At the r²SCAN with HSE06 band edges level, Er on Li's site in Li7TaO6 (R3) (site 3a at 0 0 0) (remark: further charges may be stable) shows a zero phonon line (hole capture at charge +1) of 4.87 eV, a relaxation energy (hole capture at charge +1) of 1.28 eV, a mean phonon energy (hole capture at charge +1) of 73 meV, a lower bound on the Huang Rhys factor (hole capture at charge +1) of 17.5, a classical barrier to nonradiative capture (hole capture at charge +1) of 2.51 eV and an emission peak if radiative (hole capture at charge +1) of 3.59 eV.

According to DFT-HSE06, interstitial Mn in 3C-SiC (F-43m) (remark: further charges may be stable) has a transition level below conduction band (+2/+1) of 0.78 eV and a transition level below conduction band (+1/0) of 0.04 eV.